Calculated properties

- SrAlO(BO3) (Pccn): r²SCAN shear modulus 23.1 GPa, Young's modulus 62.5 GPa, Poisson ratio 0.36, density 3.42 g/cm³, hydrostatic bulk modulus 70.7 GPa, universal anisotropy index 1.3